{"formula": "InAsS4", "case": "atomically thin sheet, ε_biax = +2% in plane", "xc": "PBE", "⟨dNN⟩ [Å]": 2.469, "out-of-plane distance between the outermost atoms [Å]": 2.870, "minimum first-shell coordination distance d_min of As [Å]": 2.405, "distance from As to its farthest first-shell neighbor [Å]": 2.490}
{"formula": "Hf2CSi", "sg": "Pmm2", "xc": "LDA", "near-Fermi-level density of states (DOS, window half-width ≈ 0.2 eV) [states/eV per atom]": 0.399, "mean Fermi speed [10⁵ m/s]": 2.816}
{"formula": "Mg2Ni2Nb2O9", "sg": "P-3c1", "xc": "PBE+U", "volume per atom [Å3/atom]": 11.0}
{"formula": "Mg2TlIn", "sg": "F-43m", "xc": "PBEsol+D3", "remark": "doubtful: it includes the strain energy of another functional's geometry", "formation energy per atom [eV per atom]": -0.05}
{"formula": "Si9C", "sg": "Cm", "case": "lattice fixed to that of Ge9C", "xc": "PBE", "remark": "doubtful: the gap is so narrow that the bands may be crossed or inverted", "computed Eg^dir [eV]": 0.285}
{"formula": "Ba2Ag2CSe", "sg": "P-6m2", "xc": "PBEsol", "volume per atom [Å3/atom]": 24.4}
{"formula": "PdNiSi2", "sg": "Pmn2_1", "xc": "r2SCAN", "volume per atom [Å3/atom]": 13.4}
{"formula": "Li2NbOsO6", "sg": "R3", "xc": "PW91", "near-Fermi-level density of states (DOS, window half-width ≈ 0.2 eV) [states/eV per atom]": 0.388, "spin polarization P close to the Fermi level [%]": 43.95, "highest spin magnetic moment among all atomic sites [μ_B]": 1.423}
{"formula": "SnGe5N8", "sg": "F-43m", "case": "-0.8% uniaxial strain along [001]", "xc": "PBE", "computed bandgap [eV]": 1.40}
{"formula": "half-Heusler LiInSn", "xc": "PBE", "wavenumber of the lowest-lying optical phonon at the Brillouin zone centre (negative if imaginary) [cm⁻¹]": 144.2}
{"formula": "Heusler MnFe2Al", "sg": "Fm-3m", "xc": "PBEsol", "remark": "not the ground state", "mean Fermi speed [10⁵ m/s]": 1.189, "highest spin magnetic moment among all atomic sites [μ_B]": 2.191}
{"formula": "InGaAl2P4", "sg": "R3m", "case": "-0.75% uniaxial strain along [0001]", "xc": "PBEsol", "remark": "doubtful", "electron effective mass [m₀]": 0.38}